Calculated properties

BEEF-vdW gives Nb3Ru5B2 (space group P4/mbm) a density of states within about 0.4 eV of the Fermi energy of 0.329 states/eV per atom. HSE06 predicts that Nb2AlSb3 (space group P-4m2) has a density of states within about 0.4 eV of the Fermi energy of 0.184 states/eV per atom. HSE06 predicts that a neutral Ga vacancy (12-fold site) in LaCu4Ga6 (space group P-6m2) (33-atom cell) has a density of states within about 0.4 eV of the Fermi energy of 0.245 states/eV per atom. TM predicts that a neutral titanium monovacancy (VTi) (12-fold site) in trigonal Ti2As (space group P31m) (54-atom supercell) has a density of states within about 0.4 eV of the Fermi energy of 0.779 states/eV per atom. r2SCAN+SOC gives a neutral calcium monovacancy (VCa) (4-fold site) in orthorhombic Sn3Ca5H (space group Fmmm) (36-atom supercell) a density of states within about 0.4 eV of the Fermi energy of 0.463 states/eV per atom. r2SCAN+D3(BJ) predicts that a neutral sulfur monovacancy (VS) (site 2 of 7) in triclinic W2Ta2S7Te (space group P1) (24-atom supercell) has a density of states within about 0.4 eV of the Fermi energy of 0.416 states/eV per atom. r2SCAN+rVV10 predicts that orthorhombic ZnIrY (space group Cmcm) has a density of states within about 0.4 eV of the Fermi energy of 0.455 states/eV per atom. r2SCAN-L predicts that molybdenum-site platinum (PtMo) in beta-molybdenum diboride (space group R-3m) (sublattice concentration 1/8) has a density of states within about 0.4 eV of the Fermi energy of 0.374 states/eV per atom.